1. InAuO2 (P63/mmc): DFT-HSE06 volumetric mass density 9.679 g/cm^3, unit-cell edge length a 3.327 Å, mean In-site bond distance (CN = 6) 2.181 Å
2. PbSnSSe (P2/m), +1.6% biaxial strain in the (010) plane, other dimensions held: MACE-MPA-0 (machine-learned potential) lowest zone-center optical phonon frequency (negative if imaginary) -92.74 cm-1